gas-phase reaction MoCp2 + SiH3OH → MoH(OSiH3)Cp2, second reactant: a molecular model of a lone silanol, in its smallest model; surface modeled: silica by ωB97X-D3(BJ) -> Hirshfeld charge on the Mo in the product 0.51 e
gas-phase reaction Mo(MeCp)(CO)(NO) + SiH3OH → MoH(OSiH3)(MeCp)(CO)(NO), second reactant: a molecular model of a lone silanol, in its smallest model; surface modeled: silica by ωB97X-D3(BJ) -> Hirshfeld charge on the Mo in the product 0.51 e
gas-phase reaction Mo(cyclo[CH2CHCHCHCHCHCH])(CO)2 + HOSiH2OSiH2OH → MoH(cyclo[CH2CHCHCHCHCHCH])(OSiH2OSiH2OH)(CO)2, second reactant: a molecular model of a pair of neighbouring silanols; surface modeled: silica by ωB97X-D3(BJ) (remark: a species has a lower, rearranged form) -> Hirshfeld charge on the Mo in the product 0.43 e
gas-phase reaction MoOCl4 + SiH(OSiH3)3 → MoH(OSi(OSiH3)3)Cl4, second reactant: a molecular model of a hydride; surface modeled: silica by ωB97X-V (remark: a species has a lower, rearranged form) -> Hirshfeld charge on the Mo in the product 0.74 e, Hirshfeld charge on the Si at the reaction site in the product 0.63 e
homogeneous gas reaction MoOCl₃ + SiH₂ → MoO(SiH₂Cl)Cl₂ (bond insertion) by ωB97X-D3(BJ) -> Hirshfeld charge on the Mo in the product 0.64 e, Hirshfeld charge on the Si in the product 0.20 e
gas-phase reaction Mo(CO)5 + cyclo[NHSiH2NHSiH2] → MoH(cyclo[NSiH2NHSiH2])(CO)5, second reactant: a molecular model of a silazane ring of two Si; surface modeled: silicon nitride by ωB97X-D3(BJ) -> Hirshfeld charge on the Mo in the product 0.32 e
gas-phase reaction MoOF4 + cyclo[OSiH2OSiH2OSiH2] → MoO(OSiH2OSiH2OSiH2F)F3, second reactant: a molecular model of a siloxane ring of three Si; surface modeled: silica by ωB97X-D3(BJ) (remark: the new group bends back onto the metal, which a surface may not allow) -> Hirshfeld charge on the Mo in the product 1.06 e, Hirshfeld charge on the Si at the reaction site in the product 0.51 e
gas-phase reaction MoCl5 + cyclo[OSiH2OSiH2OSiH2] → Mo(OSiH2OSiH2OSiH2Cl)Cl4, second reactant: a molecular model of a siloxane ring of three Si; surface modeled: silica by ωB97X-D3(BJ) (remark: the new group bends back onto the metal, which a surface may not allow; the bond is only partly broken in the product) -> Hirshfeld charge on the Mo in the product 0.70 e, Hirshfeld charge on the Si at the reaction site in the product 0.44 e